BP (P-6m2) / DFT (r2SCAN) / ρ<sub>calc</sub> 3.341 g/cm^3 / average nearest-neighbor distance ⟨d<sub>NN</sub>⟩ 2.183 angstrom / cell parameter a 3.031 angstrom / c-axis lattice parameter 2.610 angstrom / minimum nearest-neighbour distance for B 2.183 angstrom [measured: BP (cubic, F-43m): density 2.97 g/cm³]
Pt, -0.8% uniaxial deformation along [110] / DFT (PBEsol) / ρ<sub>calc</sub> 21.58 g/cm^3 / average nearest-neighbor distance ⟨d<sub>NN</sub>⟩ 2.748 angstrom / d<sub>min</sub>(Pt–first shell) 2.748 angstrom / longest center-to-vertex distance in the Pt coordination polyhedron 2.777 angstrom / mean transverse strain ε<sub>trans</sub> 0.313 % [measured: unstrained Pt (native platinum, Fm-3m): density 21.45 g/cm³]
ZrTi<sub>2</sub>C<sub>3</sub> (P-3m1) / DFT (PBEsol) / ρ<sub>calc</sub> 5.689 g/cm^3 / average nearest-neighbor distance ⟨d<sub>NN</sub>⟩ 2.197 angstrom / cell parameter a 3.136 angstrom / c-axis lattice parameter 7.640 angstrom / mean bond length between the Ti site and its 6 nearest neighbours 2.180 angstrom
K<sub>2</sub>Te (Fm-3m), +2% uniaxial deformation along [001] / DFT (r2SCAN) / ρ<sub>calc</sub> 2.471 g/cm^3 / average nearest-neighbor distance ⟨d<sub>NN</sub>⟩ 3.555 angstrom / d<sub>min</sub>(K–first shell) 3.555 angstrom / longest center-to-vertex distance in the K coordination polyhedron 3.555 angstrom / mean transverse strain ε<sub>trans</sub> -0.559 % [measured: unstrained K2Te (fluorite, Fm-3m): density 2.51 g/cm³ (X-ray)]